{"formula": "AlZn", "sg": "No. 8", "xc": "BEEF-vdW", "volume [Å³/atom]": 16.1}
{"formula": "Ag₂In", "sg": "No. 227", "xc": "PET-OMat-S (machine-learned potential)", "volume [Å³/atom]": 20.7}
{"formula": "CN₃TiW₃", "sg": "No. 187", "xc": "DFT-PBEsol", "volume [Å³/atom]": 9.9}
{"formula": "BaBiLi₂P", "sg": "No. 107", "xc": "PET-OMat-S (machine-learned potential)", "volume [Å³/atom]": 24.9}